Calculated properties

rev-vdW-DF2 predicts that CH3CH2OH/Ir(111) with 1.9 EtCp nm⁻² preadsorbed (in-plane cell area 1.61 nm²) has a q_Bader(ads) of -0.08 e, a ΔΦ_ads of 0.23 eV and a highest unscaled harmonic adsorbate frequency ω_max of 3323 cm⁻¹. hybrid DFT (HSE06) predicts that a S substitutional on N neighboring a Mn substitutional on Ga (S_N–Mn_Ga) in GaN (charge +1, spin 2, about Cs symmetry, nucleus: Mn with 3 N at 1.90 to 1.97 Å and 1 S at 2.34 Å, part of the defect and with the most spin) (remark: not checked against measurements) has a ⁵⁵Mn NQCC (eQV_zz/h) of -31.2 MHz and an asymmetry parameter of the electric-field-gradient (EFG) tensor of 0.34. hybrid DFT (HSE06) predicts that a Rh substitutional on Ge (Rh_Ge) in zinc-blende Ge0.5Si0.5 (ordered host, defect in charge state 0, spin 2S = 1) (remark: rough, as its electronic state depends on the k-points) has a nearest-neighbor Rh–Si distance (3 Si atoms) of 2.31 Å, a stretching force constant between rhodium and each of its 3 nearest silicon atoms of 8.4 eV/Å², a Rh–Si distance (4th nearest Si atom) of 2.32 Å and a k_stretch(Rh–Si) for the 4th nearest Si of 9.1 eV/Å². binary-encounter-Bethe (BEB) theory on G0W0 levels//ωB97X-D3(BJ) gives gaseous (SiH3)2O (name: disiloxane) (remark: not checked against measurements) a k_iz (Maxwellian, T_e = 2 eV) of 1.4e-16 m³/s, a k_iz (Maxwellian, T_e = 3 eV) of 1.5e-15 m³/s, a k_iz (Maxwellian, T_e = 5 eV) of 1.2e-14 m³/s and a k_iz (Maxwellian, T_e = 10 eV) of 6.7e-14 m³/s. RPBE//r2SCAN+rVV10 gives the etch step (*Si)(*SiH)2Si• + CF4(g) → (*Si)(*SiH)2SiF + CF3(g) (the dangling bond taking F from CF4) on Si(110) surface with each topmost Si atom bonded to one H atom (simulation cell of 1.25 nm²) (remark: not checked against measurements) a reactant adsorption energy (negative if bound) of 0.06 eV, a ΔE (separated reactants → separated products) of -0.27 eV, a final-state energy relative to the separated reactants (products still adsorbed) of -0.17 eV and an energy required to desorb the volatile reaction product of -0.10 eV. r2SCAN on HSE06 geometries gives a Nb substitutional on Al (Nb_Al) in alpha-Al2O3 in R-3c (charge 0, spin 1, about C3 symmetry, nucleus: Nb with 6 O at 2.04 to 2.13 Å, part of the defect and with the most spin) a net spin within the atom's Voronoi cell of 1.496 electrons. r2SCAN + T-matrix gives a H substitutional on C (H_C) in 3C-SiC (charge state +3) (remark: not checked against measurements; the defect's scattering is probably a little low; a charged defect's resonance can depend on the cell's size; rough, as an atom is too loosely held to be harmonic) a lowest resonance frequency in phonon scattering from the phase shifts, including broad resonances of 4.6 THz. ωB97M-V/SMD//B3LYP-D4 predicts that the first transition state in the aqueous cleavage of the Si-O bond of Si(C(CH3)3)(OH)2-OSiH3 (a cluster model of a low-k film or a silane's monolayer) by acid hydrolysis with H3O⁺ (3 further explicit waters, etchant at 1 mol/L, associative path; at this point: Si-O forms and 2 H transfers) has a Wiberg bond index of the Si–O bond to the leaving group of 0.47, an IAO-derived charge of the silicon center of 1.76 e, a leaving O atom charge (IAO) of -0.86 e and a Si-O Wiberg bond order (forming bond) of 0.32. RPBE on rescaled r2SCAN geometries gives interstitial O in NbC in Fm-3m (most stable site, O taken from O2 gas) (remark: not checked against measurements; the defect's cell may have distorted, which slightly raises its energy) a solution energy without ZPE correction of 1.82 eV and a dissolution energy with r2SCAN zero-point correction of 1.83 eV. r2SCAN+rVV10 predicts that one Xe atom in amorphous SiBCN with 8% H (modelled as Si28B24N54C8H10) (at one cell's bottleneck, in a ring of 4 Si, 4 B, 2 C and 6 N atoms, centred 1.2 Å from the nearest atom of the undisturbed glass, closest contact Xe to H 2.65 Å, at the transition state) (remark: the glass is a bond-switching model; bonds of the glass change) has a largest harmonic wavenumber of the guest species with the host immobilized of 140 cm⁻¹ and a 2nd highest guest harmonic frequency in the frozen-host approximation of 130 cm⁻¹. LDA on PBEsol geometries predicts that random substitution of carbon by fluorine in cubic TaC in Fm-3m (concentration 24% on the carbon sublattice, 12.0 per 100 sites overall) (remark: the lattice partly rebuilt itself on relaxing) has a N(E_F) of 0.34 states/(eV atom). DFT (r2SCAN) predicts that an In atom (bonded to 6 O; 3.64 Å from the defect) at an O vacancy (charge +2; the missing O was bonded to 3 In; nearest metals In at 1.9 Å, In at 2.2 Å, In at 2.5 Å, In at 3.0 Å and In at 3.2 Å) in amorphous In-Zn oxide (In:Zn = 2:1) (remark: such values missed their lab check, which had only other elements; a learned potential made the glass) has a quadrupole coupling constant C_Q of ¹¹⁵In of 137 MHz and an EFG tensor asymmetry of 0.73. transition-state theory with Eckart tunneling on ωB97M-V//ωB97X-D3(BJ) predicts that the gas-phase protolysis YCp3 + HCl → YCp2Cl + CpH (remark: this method missed its lab check on rates; overstated, as the saddle lies below the reactants) has a base-10 logarithm of the high-pressure-limit probability of reaction per collision at 100 °C of -3.3, a base-10 logarithm of the high-pressure-limit probability of reaction per collision at 200 °C of -3.3, a base-10 logarithm of the high-pressure-limit probability of reaction per collision at 300 °C of -3.3 and a base-10 logarithm of the high-pressure-limit probability of reaction per collision at 400 °C of -3.3. DFT (r2SCAN) gives a Sr substitutional on Zr neighboring a Cl substitutional on O (Sr_Zr–Cl_O) in m-ZrO2 (charge +3, on the O site with 3 Zr at 2.05 to 2.16 Å, atom: O with 1 Cl at 1.71 Å, 2 Zr at 2.17 to 2.39 Å and 1 Sr at 2.36 Å, 1.7 Å from the defect) a ground-state Bader charge of O of -0.97 e and an O Bader charge variation ΔQ with respect to the perfect lattice of 0.33 e. r2SCAN ΔSCF on r2SCAN+rVV10 geometries predicts that a surface Hf atom (bonded to 6 O, and to O of the adsorbate; 1.6 Å below the adsorbate-free surface's top heavy atom; one of 2 alike) beside the adsorbed product of the step O-H* + VO(OiPr)3 → O-VO(OiPr)2* + iPrOH on hydroxylated monoclinic HfO2(-111), with 2.3 terminal OH and 2.3 bridging OH per nm² (coverage 0.76 per nm²) (remark: its lab check passed, but had no case like this; the product may have lower forms; less sure for a transition metal in a compound) has a ΔBE(Hf 4f7/2) vs. the substrate peak of 0.14 eV, an initial-state component of the Hf 4f7/2 binding energy shift with respect to the substrate line of 0.05 eV and a final-state component of the Hf 4f7/2 CLS (referenced to the substrate line) of 0.09 eV. r2SCAN on r2SCAN+rVV10 geometries predicts that a C atom (in C2H6Al; bonded to 3 H and Al; one of 2 alike) of the adsorbed product of the step AlMe3 → AlMe2* + Me* on clean (111) surface of aluminum (surface coverage 0.91 nm⁻²) (remark: the product may have lower forms) has a ground-state Bader charge of C of -0.74 e, a net Bader charge of the core-ionized carbon atom, core-hole charge included of -1.37 e and an adsorbate Bader electron gain in the core-hole state (overstates charge transfer) of 0.74. r2SCAN on r2SCAN+rVV10 geometries predicts that an O atom (bonded to H and C, and to Ti of the surface; donating an H bond to O) of intact adsorbed iPrOH on clean anatase TiO2(101) surface (surface coverage 0.86 nm⁻²) has a ground-state Bader charge of O of -1.20 e, a net Bader charge of the core-ionized oxygen atom, core-hole charge included of -0.76 e and an adsorbate Bader electron gain in the core-hole state (overstates charge transfer) of 0.15. ωB97M-V//ωB97X-D3(BJ) gives gaseous MnCp(CO)(PH3) (name: carbonyl(cyclopentadienyl)(phosphine)manganese) (remark: not checked against measurements; a ground state's spin is unsure) a vertical IP of 6.23 eV, an adiabatic IE of 5.79 eV and an electron affinity E(optimized neutral) − E(optimized anion) of 0.48 eV. DLPNO-CCSD(T)/CBS//B3LYP-D4 plus ωB97M-V/SMD solvation gives Si(OSiH3)3-H + OH⁻ (Si-H cleavage in water, Si native oxide cluster model) (3 additional explicit H₂O, etchant at 1 mol L⁻¹, associative reaction path) (remark: this method missed its lab check; in ωB97M-V/SMD it lies below a neighboring minimum, so is no barrier from that side) a free energy of the H-transfer transition state TS3 relative to the isolated reactants at 25 °C of 23.9 kJ mol⁻¹. r2SCAN ΔSCF predicts that the nearest metal to an H on metal at an O vacancy holding two H (charge 0) in amorphous In-Ga-Zn oxide (In:Ga:Zn = 3:1:1) (remark: not checked against measurements; a learned potential made the glass; some sites aren't minima in HSE06) has a mean shift in In 3d core-electron binding energy (ΔCEBE) across 6 sites where the atom is indium, measured from that element's average in the defect-free film of 0.11 eV, a min. ΔBE(In 3d) (6 In sites, vs. mean In BE of the defect-free film) of -0.47 eV, an In 3d core-level binding energy shift relative to the In average in the defect-free film (maximum over 6 sites where the atom is In) of 0.49 eV and a 1σ spread of the In 3d core-level binding-energy shift over 6 sites where that atom is In of 0.36 eV. HSE06 on r2SCAN geometries predicts that an O atom (bonded to 3 Ga; 2.55 Å from the defect) at an O vacancy holding one H (charge +1; as H on metal; the missing O was bonded to 3 Ga; nearest metals Ga at 2.0 Å, Ga at 2.1 Å, Ga at 2.2 Å, In at 3.5 Å and In at 3.7 Å) in amorphous In-Ga oxide (In:Ga = 1:5) (remark: such values missed their lab check; a learned potential made the glass) has a ¹⁷O QCC (C_Q) of 4.85 MHz. r2SCAN+rVV10 with HSE06 band edges predicts that a Re substitutional on Al (Re_Al) in tetragonal ordered AlSb0.5As0.5 in P-4m2 (ordered compound, μ_i set to the pure elements) (remark: not checked against measurements) has an E_form (E_F at midgap) of 3.92 eV and a ground-state defect charge for E_F − E_V = E_g/2 of 0.00 e. hybrid DFT (HSE06) predicts that a Rh substitutional on Hf (Rh_Hf) in ordered Hf0.5Zr0.5O2 in Pc (μ_tot(q = -4) = 1 μB, μ_tot(q = -5) = 0 μB, q = -4 in a metastable atomic configuration) (remark: it has rearranged away from the named sites; one charge is never the lowest (negative U); the host also self-traps holes; such energies were too low in their lab check) has a photon energy of vertical emission on hole capture at charge -5, if radiative of 3.46 eV. RPBE gives a H interstitial neighboring a Re substitutional on W (H_i–Re_W) in 2H-WSe2 (2H polytype, at the measured lattice, charge +1, C2v symmetry, local vibrational mode: the highest of 3) a harmonic wavenumber for a supercell of 72 lattice sites with single-k-point sampling of 1357 cm⁻¹. HSE06 on r2SCAN geometries gives an O atom (bonded to 2 In and 1 Ga; 3.75 Å from the defect) at interstitial H (charge -1; as a hydroxyl; nearest metals In at 2.4 Å, Ga at 2.6 Å, In at 2.6 Å, In at 2.7 Å and In at 2.8 Å) in a-InGaO (In:Ga = 3:1) (remark: such values missed their lab check; a learned potential made the glass; it may ionize in a larger cell; metals trap two of the electrons, and in HSE06 such forms are almost never as stable as charge +1) a ¹⁷O QCC (C_Q) of 6.48 MHz. r2SCAN with a full core hole predicts that an O atom (of a hydroxyl; neighbours Ga at 1.84 Å (which has 4 O), Zn at 2.02 Å (5 O); H at 0.983 Å; 0.98 Å from the defect) at interstitial H (charge +1; as a hydroxyl; nearest metals Ga at 2.4 Å, Zn at 2.5 Å, In at 2.9 Å, Zn at 3.0 Å and Ga at 3.3 Å) in amorphous InGaZnO4 generated with a cooling rate of 3 K/ps (broadening width 1 eV, energies corrected to reproduce the experimental peak in ZnO) (remark: such values missed their lab check; a learned potential made the glass) has a photon energy at which the O K-edge absorption cross section first reaches 0.25 Mb of 533.95 eV, a center of mass of the O K-edge XAS spectrum between 528 and 548 eV of 539.63 eV, an energy of the 1st of 2 peaks in the oxygen K-edge X-ray absorption spectrum of 537.0 eV and an O K-edge NEXAFS peak energy (2nd peak out of 2) of 545.2 eV. r2SCAN+rVV10//rev-vdW-DF2 predicts that HCOO on the (211) surface of rhodium precovered with 2.8 CH2CHCH2 species per nm² (in-plane cell area 1.07 nm²) (remark: the same calculation in rev-vdW-DF2 missed its lab check on clean surfaces; the slab's lower magnetic state isn't used) has a formation energy taking H2O(g), CH4(g) and H2(g) as reference states of 1.07 eV and a coverage-induced change in adsorption energy from the clean surface (positive if weaker) of 0.30 eV. LAK on r2SCAN geometries gives an O atom (neighbours Ga at 1.81 Å (which has 4 O), Ga at 1.82 Å (4 O); 3.42 Å from the defect) at an O vacancy with one H 2.1 Å away (charge -1; as H on metal; the missing O was bonded to 1 In, 1 Ga and 1 Zn; the metals nearest to the vacant site are Zn at 1.5 Å, Ga at 1.6 Å, In at 2.4 Å, Ga at 3.1 Å and Zn at 3.3 Å) in amorphous In-Ga-Zn oxide (In:Ga:Zn = 1:3:2) (remark: such values missed their lab check; a learned potential made the glass; the structure isn't a minimum in HSE06; metals trap two of the electrons, and in HSE06 such forms are almost never as stable as charge +1) a ¹⁷O QCC (C_Q) of 4.55 MHz and an EFG tensor asymmetry of 0.83. PBE0-D3(BJ)/SMD//B3LYP-D4 predicts that Ge–O bond cleavage in Ge(OH)-OGeOH (a cluster model of GeO) by OH⁻ in aqueous solution (3 additional explicit H₂O, etchant at 1 mol L⁻¹, associative reaction path) (remark: this method missed its lab check) has a G(product complex) − G(separated reactants) at 25 °C of -47.2 kJ mol⁻¹. r2SCAN+rVV10 gives monoclinic (P21/c) HfO2 with Y on 6.25% of the cation sites and Mo on 3.12% of the cation sites (stress-free, one quasi-random Hf29Y2MoO64 cell) a mean atomic charge of Y from Bader analysis of 2.24 e, a mean atomic charge of Hf from Bader analysis of 2.72 e, a mean atomic charge of Mo from Bader analysis of 2.85 e and a mean atomic charge of O from Bader analysis of -1.35 e. PBEsol + Landauer transport gives the Cl-decorated Σ5 (210)[001] symmetric tilt grain boundary in bcc W (substitutional at W site, 1.11 solute atoms/nm²) (remark: the same calculation in r2SCAN missed its lab check on pure metals' clean boundaries; may not be converged) an impurity-induced excess boundary resistance (resistance × area) of -0.030 fΩ m², an area-normalized resistance of 1.30 fΩ m², a mean electron reflectivity of 54.8 % and an area-normalized Landauer conductance of 0.4220 ×10¹⁵ S/m². rev-vdW-DF2 gives Ni(CO)4 on Ni/Si-terminated NiSi(111) with 2.6 preadsorbed N(CH3)2 per nm² (in-plane cell area 1.16 nm²) (remark: this method missed its lab check on clean surfaces; an adsorbed state may be short-lived; it binds differently on the clean surface) a coverage-induced change in adsorption energy from the clean surface (positive if weaker) of 0.83 eV.